Computed values

Formula, Symmetry, Case, Method, Result, measured
MnPt6Ni5, P4/mmm, +2% biaxial strain in the (001) plane, DFT (PBE), lattice constant a 2.793 Å; lattice constant c 21.25 Å; density 15.22 g/cm³; mean distance to the nearest neighbour 2.645 Å; shortest distance from Mn to its first shell of neighbours 2.713 Å; longest distance from Mn to its first shell of neighbours 2.793 Å, -
Cu3In2AlO6, "C2/m, #12", -, DFT (PBEsol), lattice constant a 14.83 Å; lattice constant b 3.124 Å; lattice constant c 6.722 Å; density 6.117 g/cm³; mean distance to the nearest neighbour 1.893 Å; β of the conventional cell 108.7 °, -
Zn2SeTe, R-3m, -, DFT (PBEsol), lattice constant a 3.827 Å; lattice constant c 19.38 Å; density 6.837 g/cm³; mean distance to the nearest neighbour 2.698 Å, -
AgAlMo2O8, "P2, #3", "biaxial ε_∥ = -3%, (001) plane", DFT (PBE), lattice constant a 4.585 Å; lattice constant b 5.646 Å; lattice constant c 5.131 Å; density 5.686 g/cm³; mean distance to the nearest neighbour 1.868 Å; shortest distance from Ag to its first shell of neighbours 2.177 Å, -
SrSnO2, "P21/m, #11", -, DFT (PBEsol), lattice constant a 5.454 Å; lattice constant b 4.312 Å; lattice constant c 7.301 Å; density 4.870 g/cm³; mean distance to the nearest neighbour 2.148 Å; β of the conventional cell 108.8 °, -
Ni5In2As, "Pbam, #55", -, DFT (PBE), lattice constant a 5.260 Å; lattice constant b 10.21 Å; lattice constant c 4.095 Å, -
ScAlN2, P-3m1, +0.75% biaxial strain in the (0001) plane, DFT (PBEsol), lattice constant a 3.044 Å; lattice constant c 14.77 Å; density 4.200 g/cm³; mean distance to the nearest neighbour 2.135 Å; shortest distance from N to its first shell of neighbours 2.084 Å; longest distance from N to its first shell of neighbours 2.196 Å, -
PdNi7Ge4Si4, Pm, +0.75% biaxial strain in the (001) plane, DFT (PBE), lattice constant a 5.857 Å; lattice constant b 3.425 Å; lattice constant c 10.72 Å; density 7.104 g/cm³; mean distance to the nearest neighbour 2.344 Å; shortest distance from Si to its first shell of neighbours 2.297 Å, -
ordered Cd0.5Zn0.5O, "P3m1, #156", -2% uniaxial deformation along [0001], DFT (PBEsol), lattice constant a 3.413 Å; lattice constant c 11.03 Å; density 6.262 g/cm³; mean distance to the nearest neighbour 2.037 Å; shortest distance from O to its first shell of neighbours 1.941 Å; longest distance from O to its first shell of neighbours 2.201 Å, -
ilmenite-type MnGeO3, R-3, +1% uniaxial strain along [0001], DFT (PBEsol), lattice constant a 5.008 Å; lattice constant c 14.52 Å; density 5.545 g/cm³; mean distance to the nearest neighbour 1.929 Å; shortest distance from O to its first shell of neighbours 1.892 Å; longest distance from O to its first shell of neighbours 2.078 Å, "MnGeO3 (ilmenite, R-3): a = 5.013 Å (high-pressure phase); unstrained MnGeO3 (orthopyroxene (enstatite type), Pbca): density = 4.777 g/cm³ (X-ray lattice constants)"
Cu2HgSiSe4, I-4, at 1 GPa, DFT (PBEsol), lattice constant a 5.580 Å; lattice constant c 11.20 Å; density 6.396 g/cm³; mean distance to the nearest neighbour 2.370 Å; shortest distance from Se to its first shell of neighbours 2.314 Å; longest distance from Se to its first shell of neighbours 2.623 Å, "Cu2HgSiSe4 (wurtz-stannite, Pmn21) at ambient pressure: density = 6.248 g/cm³ (300 K, X-ray)"
NbW2CN2, P-6m2, -1.6% biaxial strain in the (0001) plane, DFT (PBEsol), lattice constant a 2.852 Å; lattice constant c 8.581 Å; density 13.76 g/cm³; mean distance to the nearest neighbour 2.172 Å; shortest distance from W to its first shell of neighbours 2.162 Å; longest distance from W to its first shell of neighbours 2.168 Å, -
HfMn4Al8, I4/mmm, -, DFT (PBE), lattice constant a 8.668 Å; lattice constant c 4.886 Å; density 5.556 g/cm³; mean distance to the nearest neighbour 2.552 Å; shortest distance from Al to its first shell of neighbours 2.507 Å; longest distance from Al to its first shell of neighbours 3.135 Å, -
ZrOs2, P63/mmc, -, DFT (r2SCAN), lattice constant a 5.199 Å; lattice constant c 8.582 Å; density 15.59 g/cm³; mean distance to the nearest neighbour 2.708 Å; shortest distance from Zr to its first shell of neighbours 3.037 Å; longest distance from Zr to its first shell of neighbours 3.215 Å, "a = 5.189, c = 8.526 Å (MgZn2 type (C14))"
ordered Hf0.75Zr0.25Se2, "C2/m, #12", "biaxial ε_∥ = -2.4%, (100) plane", PBE+D3(BJ), lattice constant a 25.28 Å; lattice constant b 3.635 Å; lattice constant c 6.282 Å; density 7.475 g/cm³; mean distance to the nearest neighbour 2.650 Å; shortest distance from Se to its first shell of neighbours 2.648 Å, -
Fe4Hf3Si6, "I4/mmm, #139", -, DFT (PBE), lattice constant a 3.779 Å; lattice constant c 26.38 Å, -